Formula	System	Theory	Remark	Result
CH₃O on Mo(321) precovered with 1.2 ethylbenzene molecules per nm²	1.67 nm² cell, PhEt: ethylbenzene	r²SCAN+rVV10//rev-vdW-DF2	the same calculation in rev-vdW-DF2 missed its lab check on clean surfaces; the clean surface's cell may differ in width	change in E_ads with respect to the pristine surface (positive = less strongly bound) 0.03 eV
amorphous InGaZnO₄ generated with a cooling rate of 3 K/ps	In atom (bonded to 5 O; 3.04 Å from the defect) at interstitial H (charge +1; as a hydroxyl; nearest metals Ga at 2.3 Å, Ga at 2.6 Å, In at 2.8 Å, Zn at 2.9 Å and In at 3.0 Å)	LAK on r²SCAN geometries	such values missed their lab check, which had only other elements; a learned potential made the glass; includes a lasting rearrangement of the glass	quadrupole coupling constant C_Q of ¹¹⁵In 142 MHz